Calculated properties

| Compound | Symmetry | Case | Method | Remark | Electron affinity [eV] | observed |
|---|---|---|---|---|---|---|
| PdS$_{2}$O$_{7}$(100) surface | No. 14 | terminated by Pd over a half layer of O and O, from the bulk band edges | r²SCAN | - | 5.89 | - |
| Cu2InAlS4 | I-4 | (110) surface, ending in CuInS2 over S, from the bulk band edges | HSE06 | - | 3.99 | - |
| Mg$_{2}$BaSb$_{2}$(001) surface | No. 139 | terminated by a half layer of Ba over Sb, from the bulk band edges | HSE06 | - | 1.33 | - |
| spinel Fe$_{2}$ZnO$_{4}$(110) surface | - | terminated by a half layer of O over a half layer of Fe, a half layer of O and ZnFeO$_{2}$, from the bulk band edges | r2SCAN+U | - | 4.64 | - |
| inverse spinel Fe$_{2}$MgO$_{4}$(011) surface | No. 74 | terminated by a half layer of Mg over Fe, from the bulk band edges | HSE06 | - | 2.19 | - |
| Cd$_{2}$Mg$_{2}$Te$_{3}$Se(100) surface | No. 5 | terminated by Cd (out of MgCd) over 2 Te, MgCd and TeSe, from the bulk band edges | HSE06 | - | 3.58 | - |
| Cu2CdSiTeSe3 | Cm | (110) surface, ending in half a plane of Cd over Se, from the bulk band edges | r²SCAN | - | 4.31 | - |
| Mg2CdZnSe4 | I-42m | (110) surface, ending in CdZnSe2 over Se, from the bulk band edges | r2SCAN+rVV10 | - | 4.27 | - |
| ordered Ge$_{0.4375}$Si$_{0.5625}$(100) surface | No. 6 | terminated by Ge$_{3}$Si over GeSi$_{3}$, from the bulk band edges | HSE06 | - | 4.06 | - |
| Al$_{2}$Te$_{2}$Se(010) surface | No. 44 | terminated by AlTe over Se, from the bulk band edges | HSE06 | - | 3.67 | - |
| Ba2Ge2Te5 | Pna21 | (100) surface, ending in Te over Ge and Te, from the bulk band edges | r2SCAN+rVV10 | - | 4.07 | - |
| C$_{14}$H$_{16}$CdN$_{2}$O$_{6}$S(100) surface | No. 15 | terminated by 2 H over C$_{2}$H, H and H, from the bulk band edges | HSE06 | - | 2.13 | - |
| BaDy2S4 | Pnma | (001) surface, ending in S over BaS, from the bulk band edges | HSE06 | 4f levels left out | 3.58 | - |
| Tm(SeO3)Cl | Pnma | (001) surface, ending in Cl over O, from the bulk band edges | r²SCAN | 4f levels left out | 2.93 | - |
| LaCrTeO6 | P-31c | (10-12) surface, ending in 2 O over 2 O and CrTe, from the bulk band edges | r2SCAN+U | - | 3.16 | - |
| TlFe2S2 | Cmcm | (041) surface, ending in half a plane of Tl over S, from the bulk band edges | HSE06 | - | 3.22 | - |
| HfZnN$_{2}$(101) surface | No. 141 | terminated by ZnN over HfN, from the bulk band edges | HSE06 | - | 3.00 | - |
| Zr$_{2}$MgO$_{5}$(001) surface | No. 63 | terminated by MgO over O, from the bulk band edges | r²SCAN | - | 1.12 | - |
| InTe(0001) surface | No. 194 | terminated by Te over In, from the bulk band edges | HSE06 | - | 4.03 | - |
| CdS(10$\bar{1}$0) surface | No. 186 | terminated by a half layer of CdS over CdS, from the bulk band edges | HSE06 | - | 4.57 | CdS (wurtzite, P63mc): electron affinity 4.73 eV |
| In$_{2}$BaTe$_{2}$S$_{2}$(011) surface | No. 66 | terminated by Te over S, from the bulk band edges | HSE06 | - | 3.73 | - |
| BaAu$_{2}$S$_{4}$O$_{16}$(10$\bar{1}$) surface | No. 12 | terminated by 2 O over 2 O and S$_{2}$O$_{2}$, from the bulk band edges | r²SCAN | - | 6.02 | - |
| SnInBa$_{2}$(10$\bar{1}$) surface | No. 11 | terminated by 2 Ba over InSn, from the bulk band edges | r²SCAN | - | 2.06 | - |
| BaLiSb(10$\bar{1}$2) surface | No. 194 | terminated by LiSb over 2 Ba, from the bulk band edges | r2SCAN+rVV10 | - | 2.42 | - |
| Al$_{2}$PbO$_{4}$(010) surface | No. 40 | terminated by 2 Al over 3 O, from the bulk band edges | HSE06 | - | 2.38 | - |
| rhombohedral MnCoLa$_{2}$O$_{6}$(10$\bar{1}$4) surface | - | terminated by O over O and La$_{2}$CoMnO$_{2}$, from the bulk band edges | r2SCAN+U | - | 4.08 | - |
| AgCuInGaTe4 | I-4 | (101) surface, ending in Te over Ga, from the bulk band edges | r2SCAN+rVV10 | - | 4.45 | - |
| H$_{3}$OCdCl$_{3}$(001) surface | No. 62 | terminated by H$_{2}$Cl over O, from the bulk band edges | r2SCAN+rVV10 | - | 3.36 | - |
| Ir$_{3}$Si$_{7}$(110) surface | No. 229 | terminated by Si over IrSi$_{2}$, from the bulk band edges | HSE06 | - | 4.02 | - |
| Rb$_{2}$CsSiF$_{7}$(210) surface | No. 127 | terminated by CsF (out of CsSiF) over 2 F, Rb, F, Rb, Si (out of CsSiF), F and F, from the bulk band edges | r²SCAN | - | -0.86 | - |
| ordered Ba$_{1.5}$Ca$_{0.5}$Sn(110) surface | No. 72 | terminated by Sn over Ba, from the bulk band edges | HSE06 | - | 2.42 | - |
| elpasolite Cs2NaBiF6 | Fm-3m | (100) surface, ending in NaBiF4 over Cs2F2, from the bulk band edges | HSE06 | - | 0.02 | - |